First-principles data

Si in Fd$\bar{3}$m, no. 227, in uniaxial strain normal to (100), lateral lattice held
functional: DFT (r2SCAN)
volume change (at 18% tensile strain): 18.0 %
volume change (at 21% tensile strain): 21.0 %
volume change (at 24% tensile strain): 24.0 %
volume change (at 27% tensile strain): 27.0 %
volume change (at 30% tensile strain): 30.0 %
volume change (at 33% tensile strain): 33.0 %